crystal, space group, case, theory, remark, result
CoTeI, "C2/m, no. 12", "two-dimensional (2D) nanosheet, 2L", hybrid DFT (HSE06), -, calculated lowest direct bandgap 1.573 eV
Sc8BiSb5, I-4, "As substituting for Sb (site 1 of 2), 1 in 10", TM, -, "near-Fermi-level density of states (DOS, window half-width ≈ 0.4 eV) 0.947 states/eV per atom"
NpNi2Ge2, I4/mmm, "(100) surface, 6.0 Å film", rVV10, not the ground state, net magnetic moment μ 0.84 Bohr magnetons per atom
Cu₂HgSnSe₂Te₂, "C2, no. 5", -, DFT-PBEsol, -, heat of formation -0.18 eV atom⁻¹
V₆PtNi, "Pm3̄, no. 200", "Co_{Ni}, on 1 of 4 sublattice sites", HISS, -, "near-Fermi-level density of states (DOS, window half-width ≈ 0.4 eV) 0.698 states/eV per atom"
Hf4GaSi, I422, -, r2SCAN+SOC, -, atomic volume 19.0 Å^3/atom
NbPd, "P4/mmm, no. 123", -, DFT-PBEsol, -, heat of formation -0.33 eV atom⁻¹
Ag₂BiInS₄, "Pmn2₁, no. 31", -, DFT-PBEsol, doubtful: it relaxed to a cell whose proportions differ from the given one's by over 8%, calculated widest band gap in the vicinity of the Fermi level 1.062 eV; calculated electronic gap between occupied and empty levels 1.062 eV
Hf₃S₃Se₂Te, -, "neutral v_{Hf} (next to 5 S and 1 Se) in a sheet, 27-atom supercell, elemental reference states", hybrid DFT (HSE06), -, formation energy 6.77 eV
As2O3, -, "Si substituting for As (site 2 of 2) in a sheet, 1 in 8", HLE17, -, total spin magnetic moment of the cell 1 μB; maximum atom-resolved spin moment 0.339 μB
BaMgO₂, "Pnma, no. 62", "(001) facet, 12.0-Å-thick slab", vdW-DF, -, ionization potential (IP) 4.46 eV
SnGe₂As₄, "P4̄2m, no. 111", "Ga_{Ge}, on 1 of 8 sublattice sites", r2SCAN+rVV10, doubtful, ΔE_sub -0.13 eV